DFT results

Cu(100) surface alloy with 25 at.% Ag in the outermost layer by DFT (PBEsol) (remark: the added element's arrangement is assumed) => work function Φ 4.59 eV